Simulation summary

[rev-vdW-DF2] α-cristobalite SiO2(101) with 4.9 single silanols per nm², band of the bend of OH bonded to Si (mixed with the symmetric Si-O stretch of OH bonded to Si; the 3rd highest in wavenumber of 3 such; one mode per cell) at the reacting site after the step Si-O-H* + HfCl4 → Si-O-HfCl3* + HCl (earlier: SiCl4 binds at O-H and loses Cl as HCl, then H2O replaces the grafted group's Cl with OH, releasing HCl (three times)), 1.6 nm² cell (remark: such values missed their lab check in r2SCAN+rVV10; the product may have lower forms): vibrational frequency in the harmonic approximation = 791 cm^-1